DFT results

RPBE run on single Hf adatom on the Cu(100) surface (remark: the same calculation in r2SCAN+rVV10 missed its lab check on metal adatoms) finished: adsorption energy referenced to the isolated gas-phase atom (negative if bound) = -3.916 eV